| crystal | case | theory | remark | lattice thermal conductivity at 300 K (1e17 defects/cm³) [W/(m K)] | lattice thermal conductivity at 300 K (1e18 defects/cm³) [W/(m K)] | lattice thermal conductivity at 300 K (1e19 defects/cm³) [W/(m K)] | lattice thermal conductivity at 300 K (1e20 defects/cm³) [W/(m K)] | lattice thermal conductivity at 300 K (1e21 defects/cm³) [W/(m K)] |
|---|---|---|---|---|---|---|---|---|
| corundum-type Ga2O3 | Mn_Ga, defects with charge +1 and 3 unpaired electrons, no phonon scattering by free carriers, mean over crystal directions | r2SCAN + T-matrix and Boltzmann transport | this method missed its lab check on dopants that give free carriers; the defect's scattering is probably a little low; leaves out scattering by the defect's spin or reorientation | 16.3 | 16.3 | 16.3 | 15.8 | 12.7 |